DFT results

When Pb substituting for Pt in Pt2B [P63/mmc] (1 in 16) is calculated with WC, the density of states within about 0.4 eV of the Fermi level is 0.413 states/eV per atom.
We ran DFT-PBEsol on a (110)-oriented AsO4Pd surface [I41md] (4.6 Å film) and found that its work function is 7.10 eV.
We ran PET-OMat-S (machine-learned potential) on Rh3Y2Zr [P-3m1] and found that its volume is 19.4 Å³ per atom.
We ran AM05 on a (0001)-oriented Pt6SiY2 surface [R-3m] (17.3 Å film) (remark: doubtful: it includes the strain energy of another functional's geometry) and found that its surface energy is 1.14 J/m².
We ran DFT-r2SCAN on a (100)-oriented Ag2GeO3 surface [Cmc21] (9.7 Å film) and found that its ionization potential is 5.89 eV.
When an O_N center in In3La9N2 [P-3m1] (1 in 4) is calculated with r²SCAN+D4, the substitution energy is -2.67 eV.
When a (100)-oriented Al2AsGaSb2 surface [I-4m2] (10.6 Å film) is calculated with DFT-HSE06, the mean distance to the nearest neighbour is 2.551 Å, the distance between the film's outermost nuclei is 9.130 Å and the shortest distance between two atoms is 2.432 Å.
When a (100)-oriented Mg2Ru2Sn surface [P4/mbm] (9.9 Å film) is calculated with DFT-HSE06, the work function is 3.84 eV.